First-principles data

| Formula | Space group | Case | Functional | Remark | Result |
|---|---|---|---|---|---|
| α-cristobalite SiO2(101) slab bearing 4.9 single silanols (≡Si-OH) per square nanometer of surface | - | band of the N-H stretch of hydrogen-bonded NH2 bonded to Mo (one mode per cell) at the reacting site after the step O-MoOCl3* + NH3 → O-MoOCl2(NH2)* + HCl (earlier: MoOCl4 binds at O-H and loses Cl as HCl), in-plane cell area of 1.6 nm² | DFT (PBEsol) | not checked against measurements; the product may have lower forms; rough, from few k-points | in-plane infrared intensity I_x + I_y per cell 1800 km/mol |
| indium gallium zinc oxide | P2/m, #10 | Re at the Ga position, Ga and Zn ordered in rows, charge +1, spin 3/2, about C1 symmetry, nucleus: O with 1 Ga at 1.87 Å, 1 Re at 1.99 Å and 1 Zn at 2.08 Å, 1.99 Å from the atom with the most spin | PBEsol on HSE06 geometries | - | ¹⁷O isotropic hyperfine coupling constant -27.0 MHz; ¹⁷O dipolar hyperfine coupling T (A∥ = a_iso + 2T) 3.71 MHz; ¹⁷O nuclear quadrupole coupling e²Qq/h 5.05 MHz; spin-up minus spin-down electron count in the atom's Voronoi cell 0.154 electrons |
| formation of cyclo[C(CF3)CHC(CF3)OSiO]* and H* from cyclo[C(CF3)CHC(CF3)OSiHO]* on the Ir(111) facet | - | - | harmonic transition-state theory on optB88-vdW//rev-vdW-DF2 | the same calculation in rev-vdW-DF2 missed its lab check on barriers; the saddle is mainly another motion than the bond's breaking | lg(k_fwd/s⁻¹) at 200 °C 5.5; lg(k_fwd/s⁻¹) at 300 °C 6.9; lg(k_fwd/s⁻¹) at 400 °C 7.9; lg(k_rev/s⁻¹) at 300 °C, site-normalised, unit coverages 8.1 |
| amorphous ternary oxide containing indium and gallium in a mole ratio of 1 to 2 | - | In atom (bonded to 5 O at 2.10 to 2.22 Å), defect-free, melt-quenched sample 5 | r2SCAN meta-GGA | such values missed their lab check, which had only other elements; a learned potential made the glass | ¹¹⁵In C_Q 193 MHz; η (EFG) 0.33 |
| O_i near the a-HfO2/a-Al2O3 interface | - | distance to interface 1 = 3.1 Å, in a-HfO2, local coordination 2 Hf + 1 O at q = +2, 3 Hf at q = -2 | HISS | one site in one model; a metastable level in HSE06; includes a wider rearrangement of the stack; the defect moves or rebonds away from this site; not converged with the cell's size; the same calculation in HSE06 missed its lab check | defect level (+1/0) above E_V of a-HfO2 1.01 eV; defect level (0/-1) above E_V of a-HfO2 2.46 eV; defect level (-1/-2) above E_V of a-HfO2 1.57 eV |
| Ge(111), with one H on each top Ge atom | - | etch step (*Ge)3GeI + I2(g) → (*Ge)2GeI2 + *GeI (I2 breaking the Ge-Ge back bond), 1.25 nm² cell | HSE06-D3(BJ)//r2SCAN+rVV10 | r2SCAN+rVV10 missed its lab check on barriers; a ligand bridges two atoms, which the equation doesn't show; a lower path may exist; other bonds change too | reverse reaction barrier 0.12 eV |
| amorphous mixed oxide of indium, gallium and zinc in the atomic proportions 1:1:2 | - | O atom (neighbours Ga at 1.85 Å (which has 4 O), Zn at 1.90 Å (4 O), Ga at 1.93 Å (3 O); 3.07 Å from the defect) at an O vacancy (charge 0; the missing O was bonded to 1 Ga and 2 Zn; nearest metals Zn at 1.6 Å, Ga at 1.6 Å, Zn at 2.1 Å, Zn at 3.3 Å and Ga at 3.3 Å) | HSE06 ΔSCF on r2SCAN geometries | not checked against measurements; a learned potential made the glass; includes a lasting rearrangement of the glass | E_B(O 1s) − ⟨E_B(O 1s, defect-free film)⟩ -0.04 eV |
| RuAl(110) / SiO2(0001) α-quartz (O-terminated) coincidence interface containing interstitial B | - | most stable interstitial site, solute density one per 1.26 nm², cells matched 10:6 at the surfaces, in-plane twist 0°, SiO2 strains 1.1% and -1% | r2SCAN meta-GGA | not checked against measurements; an idealized interface, with no sites tried inside the SiO2; the partner has distorted; may not be fully relaxed; the host has moments that may be an artifact; the interface was relaxed in a higher electronic state; an atom of the other material was displaced | ΔE_seg (bulk interstitial reference in RuAl, negative = segregation favored) -2.14 eV |
| amorphous ternary oxide containing indium and gallium in a mole ratio of 1 to 5 | - | In atom (with a share of the trapped electrons; neighbours O at 2.14, 2.22, 2.23 and 2.31 Å; nearest metal Ga at 2.74 Å; 2.18 Å from the defect) at an O vacancy (charge 0; the missing O was bonded to 1 In and 2 Ga; nearest metals Ga at 1.6 Å, Ga at 2.1 Å, In at 2.2 Å, Ga at 3.0 Å and Ga at 3.3 Å) | LAK ΔSCF on r2SCAN geometries | not checked against measurements; a learned potential made the glass | E_B(In 3d) − ⟨E_B(In 3d, defect-free film)⟩ -0.23 eV |
| hydroxyl-covered (0001) face of hexagonal La2O3 with an areal density of 10.0 OH nm⁻² | - | reaction O-AlMeCl* + H2O → O-AlCl(OH)* + CH4 (co-reactant's ligand exchange; following O-H* + AlMe2Cl → O-AlMeCl* + CH4; the grafted Al is bonded to one O and one OH of the surface), A = 1.20 nm² per surface cell | r2SCAN+rVV10 | the saddle covers only a later part of the step | Bader charge of the reacting Al atom at the transition state 2.52 e; Bader charge of the reacting C atom at the transition state -0.59 e |
| ordered Hf0.5Zr0.5O2 | Pc, #7 | F–La defect pair (F_O–La_Hf), polar orthorhombic phase, Hf and Zr in alternate (001) planes, charge +1, spin 1/2, on the O site with 1 Hf and 2 Zr at a mean 2.11 Å, about C1 symmetry, nucleus: Zr with 7 O at 2.01 to 2.35 Å, 2.11 Å from the atom with the most spin | HSE06 hybrid DFT | a lower, rearranged state exists; the isotropic part is numerically unsure by about 3 MHz; the isotropic part lacks core polarization | ⁹¹Zr isotropic hyperfine coupling constant 14.7 MHz |
| the reaction CH3CH2I* → CH3CHI* + H* on Mo(110) precovered with 8.9 Cl per nm² | - | 1.12 nm² cell | rev-vdW-DF2 | the layer rearranges into a higher form than its reference, and a lower one may exist | stretched C-H bond length in the TS geometry (bond breaking) 1.44 Å; absolute value of the transition-state imaginary frequency, frozen slab 780 cm⁻¹; Q_ads^TS (Bader, net) -0.34 e; ZPE correction to the forward barrier -0.15 eV |